Calculated properties

amorphous HfO2 bearing 6.7 fluorine atoms per square nanometer, reaction F* + HfCp(NMe2)3 → NMe2* + Hf(C5H5)F(NMe2)2 (HfCp(NMe2)3 = (cyclopentadienyl)tris(dimethylamido)hafnium), supercell area 1.19 nm², p_gas = 10 Pa
functional: transition-state theory on optB88-vdW//r2SCAN+rVV10
remark: r2SCAN+rVV10 missed its lab check on sticking probabilities; one patch of a glass that a learned potential made; the saddle may be that of another motion; the slab has a lower form
E_a(from adsorbed state, 250 °C) in the Arrhenius rate law: 0.84 eV
log10[k(250 °C)/s⁻¹] for the adsorbed precursor state reacting: 7.0
common logarithm of the rate coefficient for the reverse process (per second) at 250 °C: 8.4
log10 of the reactive sticking probability at 250 °C: 0.0